First-principles data

We ran LAK ΔSCF on r2SCAN geometries on a Ti atom (bonded to 5 N at 2.08 to 2.15 Å and 1 O at 2.14 Å; bonded to the added O; 2.1 Å into the electrode from the electrode's outer plane against the amorphous SiO2) at O on N's site (4.2 Å into the electrode from the electrode's outer plane against the amorphous HfO2) in a stack of TiN(001)/a-HfO₂/a-SiO₂/TiN(001) with 1.7 nm⁻² of excess O (remark: atoms' shifts narrowly missed their lab check; one small model of the interface) and found that its defect-induced shift in the Ti 2p binding energy of the same atom is -0.02 eV.
We ran PBEsol ΔSCF on r2SCAN geometries on a vacancy of O next to a vacancy of Sr in tetragonal SrTiO3 (space group I4/mcm) (charge 0, on the O site with 2 Ti at 1.96 Å and 4 Sr at 2.67 to 2.85 Å, atom: Ti with 5 O at 1.78 to 1.97 Å, 2.1 Å from the defect) (remark: such values missed their lab check, which had only other elements) and found that its EB(Ti 2p) − EB(Ti 2p, perfect crystal) is -0.22 eV.
We ran r2SCAN ΔSCF on a Ti atom (bonded to 3 N at 1.98 to 2.09 Å, 2 O at 2.17 to 2.18 Å and 1 Cl at 2.43 Å; bonded to the added Cl; in the electrode's outer plane that the polarization points away from) at Cl on O's site (1.6 Å into the orthorhombic Hf0.5Zr0.5O2 from the electrode's outer plane that the polarization points away from) in a stack of orthorhombic Hf₀.₅Zr₀.₅O₂ sandwiched between two TiN(111) electrodes with 5.6 extra O/nm² (remark: atoms' shifts narrowly missed their lab check; one small model of the interface; the oxide has a head-to-head domain wall) and found that its defect-induced shift in the Ti 2p binding energy of the same atom is -0.41 eV.
When interstitial hydrogen next to a titanium substitutional on silicon in β-silicon nitride (charge +1, atom: Ti with 4 N at 1.85 to 2.00 Å and 1 H at 2.27 Å, part of the defect) is calculated with r2SCAN ΔSCF (remark: such values missed their lab check, which had only other elements), the ΔEB(Ti 2p) relative to Ti_Si (q = 0) is 0.73 eV, the initial-state contribution to the Ti 2p core-level shift relative to substitutional Ti on the Si site in charge state 0 is 0.82 eV and the Ti 2p XPS shift due to final-state effects (referenced to titanium substituting for silicon in the 0 charge state) is -0.09 eV.
When interstitial titanium in monoclinic hafnium dioxide (space group P2₁/c, No. 14) (charge +2, atom: Ti with 6 O at 1.93 to 2.50 Å and 2 Hf at 2.53 Å, part of the defect) is calculated with HSE06 ΔSCF on r2SCAN geometries (remark: such values missed their lab check, which had only other elements; the ground state's spin is unsure), the ΔEB(Ti 2p) relative to Ti_Hf (q = 0) is -3.49 eV.
We ran HSE06 ΔSCF on r2SCAN geometries on a tungsten substitutional on titanium in rutile (titania) (charge +2, atom: Ti with 6 O at 1.87 to 2.06 Å, 3.0 Å from the defect) (remark: such values missed their lab check, which had only other elements) and found that its EB(Ti 2p) − EB(Ti 2p, perfect crystal) is 0.08 eV.
When a Ti atom (bonded to 5 N at 2.03 to 2.12 Å; 2.2 Å from the defect's centre; 2.1 Å into the electrode from the electrode's outer plane) at an N vacancy (4.2 Å into the electrode from the electrode's outer plane) in a stack of metal-insulator-metal stack (amorphous HfO₂, TiN(001) electrodes) is calculated with r2SCAN ΔSCF (remark: atoms' shifts narrowly missed their lab check; one small model of the interface; the stack has a lower, rebuilt form), the defect-induced shift in the Ti 2p binding energy of the same atom is -0.26 eV.
We ran r2SCAN ΔSCF on a Ti atom (bonded to 4 N at 2.02 to 2.15 Å and 2 O at 2.03 to 2.22 Å; 2.2 Å from the defect's centre; in the electrode's outer plane) at an N vacancy (in the electrode's outer plane) in a stack of amorphous Al2O3 between TiN(001) electrodes with 5.2 more O per nm² (remark: atoms' shifts narrowly missed their lab check; one small model of the interface; the stack has a lower, rebuilt form; includes a wider rearrangement of the stack; atoms move off their sites) and found that its defect-induced shift in the Ti 2p binding energy of the same atom is -0.05 eV.
We ran PBEsol ΔSCF on r2SCAN geometries on a Ti atom (bonded to 3 O at 1.78 to 2.32 Å and 2 N at 1.94 to 2.05 Å; 1.7 Å from the defect's centre; 0.8 Å outside the electrode's outer plane) at a Ti vacancy (in the electrode's outer plane) in a stack of (010)-oriented monoclinic ZrO₂ between two (001)-oriented TiN electrodes with O added at an areal density of 5.5 nm⁻² (remark: atoms' shifts narrowly missed their lab check; one small model of the interface; includes a wider rearrangement of the stack; atoms move off their sites) and found that its defect-induced shift in the Ti 2p binding energy of the same atom is 0.43 eV, its Ti 2p binding-energy shift excluding final-state screening, vs. the same atom with no defect is 0.08 eV and its contribution of final-state screening to the titanium 2p XPS shift compared with the same atom without the defect is 0.35 eV.